According to r2SCAN+rVV10, a surface O atom (bonded to Ir, and to C of the adsorbate; 0.8 Å above the adsorbate-free surface's top heavy atom) beside reacted CF2 (split into CF (on Ir and O) and F (on Ir)) on Ir(111), with a quarter layer of O in fcc hollows (2×2) (coverage 0.98 per nm²) (remark: other products may be lower) has an interatomic distance between bonded O and Ir atoms of 2.17 Å and a bond length between surface O and adsorbate C of 1.24 Å.